Calculated properties

Ga2 S2 Se1 (Imm2, #44)
functional: DFT-r2SCAN
lowest optical phonon at the zone centre (negative if imaginary): 51.74 cm⁻¹
mean lattice thermal conductivity at 300 K: 11.01 W/(m K)
mean lattice thermal conductivity at 300 K with a single isotope of each element: 11.40 W/(m K)

Cd1 Cs1 P1 (P$\bar{6}$m2, #187)
functional: PET-OMAD-S (machine-learned potential)
lowest optical phonon at the zone centre (negative if imaginary): 59.87 cm⁻¹

Ge1 Rh1 V1 (F$\bar{4}$3m, #216)
functional: PET-OMat-S (machine-learned potential)
lowest optical phonon at the zone centre (negative if imaginary): 219.5 cm⁻¹
mean lattice thermal conductivity at 300 K: 25.03 W/(m K)
mean lattice thermal conductivity at 300 K with a single isotope of each element: 26.02 W/(m K)

Sb1 Se1 Zr1 (Immm, #71)
functional: DFT (LDA)
lowest optical phonon at the zone centre (negative if imaginary): 83.33 cm⁻¹

Ag2 Bi1 Cl6 K1 (R$\bar{3}$, #148)
functional: DFT-PBEsol
lowest optical phonon at the zone centre (negative if imaginary): 30.59 cm⁻¹
mean electronic relative permittivity: 3.376
long-wavelength refractive index (mean over directions): 1.837
birefringence (extraordinary less ordinary index): -0.318

Ga1 Mg6 Zn1 (I4/mmm, #139)
functional: SevenNet-0 (machine-learned potential)
lowest optical phonon at the zone centre (negative if imaginary): 49.98 cm⁻¹

aluminum monosulfide (P6$_3$/mmc, #194)
functional: DFT (LDA)
lowest optical phonon at the zone centre (negative if imaginary): 26.56 cm⁻¹

Cu1 In1 Ni1 Zr1 (F$\bar{4}$3m, #216)
functional: PET-OMat-S (machine-learned potential)
lowest optical phonon at the zone centre (negative if imaginary): 121.3 cm⁻¹

C1 La1 N2 O2 Sc1 (P3m1, #156)
functional: DFT-r2SCAN
lowest optical phonon at the zone centre (negative if imaginary): 124.5 cm⁻¹

Al1 Co2 Ni1 (P4/mmm, #123), at a pressure of 3 GPa
functional: DFT-r2SCAN
lowest optical phonon at the zone centre (negative if imaginary): 187.8 cm⁻¹

Cd4 Mg1 Te5 (R3m, #160)
functional: DFT-r2SCAN
lowest optical phonon at the zone centre (negative if imaginary): 21.30 cm⁻¹
mean lattice thermal conductivity at 300 K: 4.862 W/(m K)
lattice thermal conductivity across the c axis at 300 K: 5.319 W/(m K)
mean lattice thermal conductivity at 300 K with a single isotope of each element: 4.950 W/(m K)

Al3 As4 In2 P1 (I$\bar{4}$m2, #119), at a pressure of 2 GPa
functional: DFT-PBEsol
lowest optical phonon at the zone centre (negative if imaginary): 44.99 cm⁻¹